First-principles data

| crystal | symmetry | case | theory | calculated Eg [eV] | measured |
|---|---|---|---|---|---|
| Co2Ni3Pt5Cu6 | P1 | - | PBEsol | 0.00 | - |
| Sb2S3 | P21/m | sheet, 3 layers | HSE06+D3(BJ) | 1.54 | bulk Sb2S3 (Pnma): band gap 1.78 eV (direct) |
| La2PdRh2 | - | (100) slab, about 9 Å thick (on the ordered crystal's own axes), with Lu for the outermost La | vdW-DF-cx | 0.00 | - |
| HgZn2S2Se | R3m | (11-20) surface, 5.9 Å film | HISS | 3.03 | - |
| MnCo2Ga3 | P4/mmm | (110) surface, 5.9 Å film | HSE06 | 0.00 | - |
| Ca2PtO4 | Pbam | (100) surface, 8.6 Å film | vdW-DF-C09 | 0.45 | - |
| Cs3NaS2 | P-4m2, no. 115 | - | DD-r2SCANH | 3.51 | - |
| AgCu3In | P-1, no. 2 | - | LDA | 0.00 | - |